Formula & Space group & Functional & Remark & Result \\
\hline
CuK$_{2}$CsSi$_{4}$ & Ama2, No. 40 & r2SCAN & - & position of the strongest Raman peak 490 1/cm; absolute Raman efficiency of the dominant line at wavenumbers greater than 50 cm⁻¹ 2167.1 10⁻⁹ per cm and steradian; total Raman dS/dΩ (non-LO modes with ω > 50 cm⁻¹) 5855.5 10⁻⁹ per cm and steradian; area fraction of the most intense Raman band among all bands above 50 cm⁻¹ (excluding longitudinal modes) 37 %; highest Γ-point phonon frequency without LO–TO splitting 490 1/cm \\
MgLiNaGeO$_{4}$ & Pc, No. 7 & r2SCAN & - & position of the strongest Raman peak 764 1/cm; absolute Raman efficiency of the dominant line at wavenumbers greater than 50 cm⁻¹ 41.8 10⁻⁹ per cm and steradian; total Raman dS/dΩ (non-LO modes with ω > 50 cm⁻¹) 130.5 10⁻⁹ per cm and steradian; area fraction of the most intense Raman band among all bands above 50 cm⁻¹ (excluding longitudinal modes) 32 %; highest Γ-point phonon frequency without LO–TO splitting 785 1/cm \\
CsBr3 & Pnma & r2SCAN & - & position of the strongest Raman peak 71 1/cm; absolute Raman efficiency of the dominant line at wavenumbers greater than 50 cm⁻¹ 634.7 10⁻⁹ per cm and steradian; total Raman dS/dΩ (non-LO modes with ω > 50 cm⁻¹) 2878.0 10⁻⁹ per cm and steradian; area fraction of the most intense Raman band among all bands above 50 cm⁻¹ (excluding longitudinal modes) 22 %; highest Γ-point phonon frequency without LO–TO splitting 207 1/cm \\
AgHgAuS2 & C2/c & r²SCAN+rVV10 & - & position of the strongest Raman peak 270 1/cm; absolute Raman efficiency of the dominant line at wavenumbers greater than 50 cm⁻¹ 7225.2 10⁻⁹ per cm and steradian; total Raman dS/dΩ (non-LO modes with ω > 50 cm⁻¹) 13488.3 10⁻⁹ per cm and steradian; area fraction of the most intense Raman band among all bands above 50 cm⁻¹ (excluding longitudinal modes) 54 %; highest Γ-point phonon frequency without LO–TO splitting 366 1/cm \\
Cs2PdTeSe & Imm2 & r²SCAN+rVV10 & with a line 92% as strong at 165 cm⁻¹ & position of the strongest Raman peak 142 1/cm \\
InLuK$_{2}$Se$_{4}$ & R$\bar{3}$m, No. 166 & r2SCAN & - & position of the strongest Raman peak 171 1/cm; absolute Raman efficiency of the dominant line at wavenumbers greater than 50 cm⁻¹ 242.2 10⁻⁹ per cm and steradian; total Raman dS/dΩ (non-LO modes with ω > 50 cm⁻¹) 633.1 10⁻⁹ per cm and steradian; area fraction of the most intense Raman band among all bands above 50 cm⁻¹ (excluding longitudinal modes) 38 %; highest Γ-point phonon frequency without LO–TO splitting 206 1/cm \\
Cs$_{3}$SbSe$_{4}$ & Cmc2$_{1}$, No. 36 & r²SCAN+rVV10 & - & position of the strongest Raman peak 204 1/cm; absolute Raman efficiency of the dominant line at wavenumbers greater than 50 cm⁻¹ 1187.0 10⁻⁹ per cm and steradian; total Raman dS/dΩ (non-LO modes with ω > 50 cm⁻¹) 2551.8 10⁻⁹ per cm and steradian; fraction of the total integrated Raman intensity in the strongest peak 47 %; highest Γ-point phonon frequency without LO–TO splitting 253 1/cm \\
PbCl2-type ThS2 & Pnma & r²SCAN+rVV10 & - & position of the strongest Raman peak 215 1/cm; absolute Raman efficiency of the dominant line at wavenumbers greater than 50 cm⁻¹ 261.2 10⁻⁹ per cm and steradian; total Raman dS/dΩ (non-LO modes with ω > 50 cm⁻¹) 1168.9 10⁻⁹ per cm and steradian; area fraction of the most intense Raman band among all bands above 50 cm⁻¹ (excluding longitudinal modes) 22 %; highest Γ-point phonon frequency without LO–TO splitting 338 1/cm \\
MgNa$_{2}$GeO$_{4}$ & C222$_{1}$, No. 20 & r2SCAN & - & position of the strongest Raman peak 790 1/cm; absolute Raman efficiency of the dominant line at wavenumbers greater than 50 cm⁻¹ 37.3 10⁻⁹ per cm and steradian; total Raman dS/dΩ (non-LO modes with ω > 50 cm⁻¹) 100.3 10⁻⁹ per cm and steradian; area fraction of the most intense Raman band among all bands above 50 cm⁻¹ (excluding longitudinal modes) 37 %; highest Γ-point phonon frequency without LO–TO splitting 796 1/cm \\
InYS$_{3}$ & R$\bar{3}$, No. 148 & r²SCAN+rVV10 & with a line 91% as strong at 228 cm⁻¹ & position of the strongest Raman peak 340 1/cm \\
CoPbKO$_{4}$ & P2/c, No. 13 & r²SCAN+rVV10 & with a line 89% as strong at 379 cm⁻¹ & position of the strongest Raman peak 502 1/cm \\
Ca$_{6}$CBi$_{2}$O & Fm$\bar{3}$m, No. 225 & r²SCAN+rVV10 & - & position of the strongest Raman peak 75 1/cm; absolute Raman efficiency of the dominant line at wavenumbers greater than 50 cm⁻¹ 4143.2 10⁻⁹ per cm and steradian; total Raman dS/dΩ (non-LO modes with ω > 50 cm⁻¹) 9914.3 10⁻⁹ per cm and steradian; area fraction of the most intense Raman band among all bands above 50 cm⁻¹ (excluding longitudinal modes) 42 %; highest Γ-point phonon frequency without LO–TO splitting 466 1/cm \\